First-principles data

At the PET-OMat-S (machine-learned potential) level, Zn2TiMnO6 [P4/mmm] (remark: not the ground state) shows a lowest optical phonon at the zone centre (negative if imaginary) of -237.6 cm⁻¹.

According to LDA, tetragonal ordered Sn0.5Ge0.5Se0.75Te0.25 [P4/mmm] has a lowest optical phonon at the zone centre (negative if imaginary) of -108.1 cm⁻¹.

At the PET-MAD-S 1.6 (machine-learned potential) level, CdHgSe2 [P3m1] shows a lowest optical phonon at the zone centre (negative if imaginary) of 30.20 cm⁻¹.

According to GFN1-xTB (tight binding), trigonal ordered AlAs0.5P0.5 [P3m1] has a lowest optical phonon at the zone centre (negative if imaginary) of 67.16 cm⁻¹.